Calculated properties

formula & space group & functional & enthalpy of formation [eV/atom] \\
\hline
Cu$_2$ZrIn & No. 194 & r2SCAN & -0.28 \\
EuAg$_2$SnS$_4$ & No. 23 & r2SCAN & -0.84 \\
KC$_3$O$_4$N$_5$ & No. 14 & r2SCAN & -0.10 \\
ZnAl$_7$ & No. 225 & r2SCAN & 0.02 \\
Rb$_3$OsH$_7$ & No. 136 & r2SCAN & -0.33 \\
K2Ga2As2O & C2/m & r2SCAN & -1.01 \\
face-centered cubic La & - & r2SCAN & 0.01 \\
CaY$_3$Pd$_4$ & No. 123 & r2SCAN & -0.84 \\
Cs$_2$NaAlBr$_6$ & No. 164 & r2SCAN+rVV10 & -1.73 \\
YScAu$_2$Ge$_2$ & No. 156 & r2SCAN & -0.85 \\
Y$_2$MgPd$_3$Ge$_4$ & No. 115 & r2SCAN & -0.76 \\
RbInGeTe$_3$ & No. 63 & r2SCAN+rVV10 & -0.55 \\
Ti$_6$CuSe$_2$ & No. 189 & r2SCAN & -0.63 \\
Hf$_2$Ni$_2$Zn & No. 127 & r2SCAN & -0.44 \\
Ti$_5$Nb$_2$Mo$_4$ & No. 2 & r2SCAN & -0.02 \\
Sc$_2$Ag$_3$Zn$_4$ & No. 164 & r2SCAN & -0.23 \\